compound & symmetry & system & method & remark & result \\
\hline
In$_{3}$P$_{2}$As & I$\bar{4}$m2 & substitutional Sb impurity at the As site, 1 out of 5 & DFT (PBE) & doubtful: it includes the strain energy of another functional's geometry & substitution energy 0.48 eV \\
ordered Sc$_{0.5}$Al$_{0.5}$BN$_{2}$ & P3m1 & - & DFT (PBEsol) & - & ΔH$_{f}$ -0.92 eV per atom \\